Simulation summary

Compound & Case & Theory & Remark & Shortest bond length Al-N [Å] & Longest bond length Al-N [Å] & Bond length Al-O (to the adsorbate) [Å] \\
\hline
bare AlN (10$\bar{1}$0) substrate & surface Al atom (bonded to 3 N, and to O of the adsorbate; 0.1 Å above the adsorbate-free surface's top heavy atom) beside reacted EtOH (split into C2H5O (on Al) and H (on N)), surface concentration Γ = 1.08 nm⁻² & r2SCAN+rVV10 & other products may be lower & 1.88 & 1.92 & 1.72 \\